the reaction CH2NH* → CHNH* + H* on Rh(111) by harmonic transition-state theory on rev-vdW-DF2 (remark: this method missed its lab check on barriers) → decadic logarithm of the forward rate coefficient in s⁻¹ at 200 °C 9.6, decadic logarithm of the forward rate coefficient in s⁻¹ at 300 °C 10.2, decadic logarithm of the forward rate coefficient in s⁻¹ at 400 °C 10.7, log10 of the reverse reaction rate per site in s⁻¹ at unit coverages and 300 °C 6.8, reactive sticking coefficient at 300 °C (log10) 0.0
(111) surface of silicon with every outermost atom terminated by a single hydrogen atom, etch step (*Si)SiBr3 + HCl(g) → *SiH + SiBr3Cl(g) (HCl breaking the last Si-Si back bond), simulation cell of 1.15 nm² by HSE06-D3(BJ)//r2SCAN+rVV10 (remark: not checked against measurements) → adsorption energy ΔE_ads of the unreacted species (more negative = more strongly bound) -0.25 eV, reaction energy from separated reactants to separated products -0.05 eV, reaction energy from separated reactants to adsorbed products -0.40 eV, energy required to desorb the volatile reaction product 0.35 eV